The complex formed by substitutional Li on the Al site and substitutional Ti on the Al site in aluminum nitride (AlN) (charge +1, spin 1, about C1 symmetry, nucleus: Al with 4 N at 1.87 to 1.90 Å, 3.18 Å from the atom with the most spin) was studied in HSE06 (remark: the ground state is unsure; the isotropic part lacks core polarization), where its isotropic ²⁷Al HFCC equals -13.5 MHz and its b(²⁷Al) = (A∥ − A_iso)/2 equals 0.54 MHz.
BHOC(CH3)(CHC(CH3)(O))(a) → BOC(CH3)(CHC(CH3)(O))(a) + H(a) on rhodium(100) was studied in harmonic transition-state theory on r²SCAN+rVV10//rev-vdW-DF2 (remark: the same calculation in rev-vdW-DF2 missed its lab check on barriers; a bond is so stretched that an adsorbate may be little more than its pieces), where its base-10 logarithm of the forward reaction rate constant in s⁻¹ at 200 °C equals 13.0, its base-10 logarithm of the forward reaction rate constant in s⁻¹ at 300 °C equals 13.1 and its base-10 logarithm of the forward reaction rate constant in s⁻¹ at 400 °C equals 13.1.
Within r²SCAN on r²SCAN+rVV10 geometries, a surface Hf atom (bonded to 6 O, and to N of the adsorbate; 1.5 Å below the adsorbate-free surface's top heavy atom; one of 2 alike) beside the adsorbed product of the step O-Hf(NEtMe)3* + O → O-Hf(NEtMe)2(NMeCHMe)* + OH (earlier: Hf(NEtMe)4 binds at O-H and loses NEtMe as HNEtMe) on hydroxyl-covered monoclinic HfO2(-111) with OH densities of 2.3 nm⁻² (terminal) and 2.3 nm⁻² (bridging) (θ = 0.76 nm⁻²) (remark: the product may have lower forms; less sure, as electrons probably drifted into a level that the hole pulls down) is found to have an atoms-in-molecules (AIM) charge on Hf with the core vacancy present and its charge counted of 2.62 e and a local spin magnetic moment on Hf in the core-hole state of 0.37 μ_B.
The reaction Zr* + 4 F* + 3 Zn(C2H5)2(g) → Zr vacancy + ZrF(C2H5)3(g) + 3 ZnF(C2H5)(g) at a top Zr atom (originally bonded to 6 F; already out on the surface, 6.4 Å from its lattice site) on fluorine-terminated m-ZrO2(-111) with a F surface density of 18.0 nm⁻² (1.33 nm² cell of a rebuilt version of the surface) was studied in ωB97M-V//r²SCAN+rVV10 (remark: r2SCAN+rVV10 missed its lab check on which materials etch; the last uptake includes an O atom's return to its site; the surface has many rebuilt forms, and lower ones may exist; the surface is metastable, as it has a lower form), where its overall reaction energy per removed atom equals 6.27 eV.
A loss peak (mostly the O-H stretch of hydrogen-bonded OH bonded to Si) in the infrared difference spectrum (after less before, reacting groups only, field normal to the surface, 20 cm-1 line width) of the step O-MoCl3(OH)* + H2O → O-MoCl2(OH)2* + HCl (earlier: MoCl5 binds at O-H and loses Cl as HCl, then H2O replaces the grafted group's Cl with OH, releasing HCl) on α-cristobalite SiO2(101) surface with 4.9 single silanol groups per nm² (in-plane cell area of 1.6 nm²) was studied in r²SCAN+rVV10 (remark: such values missed their lab check in r2SCAN+rVV10; the product may have lower forms), where its harmonic vibrational frequency equals 3649 1/cm.
A Zn atom (in C2H5Zn; bonded to C, and to 3 Co of the surface) of the adsorbed product of the step ZnEt2 → ZnEt* + Et* on uncovered (0001) face of cobalt (θ = 1.19 nm⁻²) was studied in RPBE ΔSCF on r²SCAN+rVV10 geometries (remark: not checked against measurements; the product may have lower forms), where its work-function-corrected Zn 2p3/2 core-level shift relative to Zn bonded to 2 C in gaseous ZnEt2 (adsorbate-free surface Φ added) equals -2.37 eV.
Ge on Ga's site next to N on O's site in β-Ga2O3 (space group C2/m) (in its lowest form at each charge) was studied in DD-r²SCAN (remark: the pair may not be bound; its two charges lie on unlike sites or axes; not checked against measurements), where its (2+/+) double donor level above the valence band equals 1.41 eV, its pressure dependence of the (+2/+1) level above EV, d(ET − EV)/dP equals -4 meV/GPa and its rate of change with pressure of EC − ET for the (+2/+1) level equals 49 meV/GPa.
Si (Fd-3m) doped with 0.781 at.% substitutional Be (3.9×10²⁰ cm⁻³) (periodic neutral impurities, r2SCAN lattice of the undoped host, spin-orbit coupling neglected) was studied in TASK on r²SCAN geometries (remark: not checked against measurements), where its doping-induced shift of the lowest VBM-derived level equals -0.458 eV, its weight of the lowest split VBM level in the spectral function equals 13 %, its change in energy with doping of the next-to-lowest level arising from valence band edge splitting equals 0.160 eV and its SW of the 2nd-lowest VBM sublevel equals 87 %.
The reaction Si-O + CH3OH → Si-OCH3 + H-O of one molecule with one Si-O bond in amorphous silicon oxycarbide with 9% C and no H (modelled as Si42C10O64) (at one 1.67 Å bond picked for a low transition state, with the attacked Si bonded to 4 O, and the leaving O to 2 Si at an angle of 158° to the bond, in the product) was studied in r²SCAN+rVV10 (remark: the glass is a bond-switching model), where its distance of the departing oxygen atom from the attacked silicon atom equals 2.85 Å, its Si(attacked)–O(molecule) distance equals 1.65 Å, its r(O_mol···H_transferred) equals 1.51 Å and its r(leaving O···transferred H) equals 1.00 Å.
Within HSE06 ΔSCF, a Si atom (bonded to 4 O at 1.58 to 1.70 Å; 2.3 Å from the defect's centre; 0.9 Å into the amorphous SiO2 from the interface) at interstitial H (charge +1; 1.7 Å into the amorphous SiO2 from the interface) in a stack of a-Hf0.5Zr0.5O2-coated a-SiO2 (remark: atoms' shifts narrowly missed their lab check; one small model of the interface; the frozen core made Si's shifts 12% too large in test molecules) is found to have an EB − ⟨EB⟩ for Si 2p (average taken inside the amorphous SiO2 without the defect) of -0.03 eV.
A surface O atom (bonded to H and 2 La, and to Al of the adsorbate; 0.2 Å above the adsorbate-free surface's top heavy atom) beside the adsorbed product of the step O-AlMeCl* + H2O → O-AlCl(OH)* + CH4 (earlier: AlMe2Cl monomer binds at O-H and loses Me as CH4) on hydroxylated hexagonal La2O3(0001), with 10.0 OH per nm² (coverage 0.83 per nm²) was studied in PBEsol ΔSCF on r²SCAN+rVV10 geometries (remark: its lab check passed, but had no case like this; one of several forms of this termination; the surface is metastable, as it has a lower form; the product may have lower forms; a little less sure, as it converged slowly), where its O 1s BE (vs. E_vac of the adsorbate-free surface, one-point calibration to experiment) equals 535.69 eV.
Pca2₁ Hf0.5Zr0.5O2 with 12.5% Sc on cation sites, compensated by vacancies on 3.12% of O sites (in-plane cell vectors of the polar phase's (111) plane scaled by -2% biaxial strain, own orientation of lowest energy, one special quasi-random Hf14Zr14Sc4O62 cell) was studied in r²SCAN+rVV10 (remark: not checked against measurements; the polar phase is strongly distorted; the best-oriented polar phase is strongly distorted), where its relative energy (polar Pca2_1 film = 0) equals -0.3 meV per formula unit.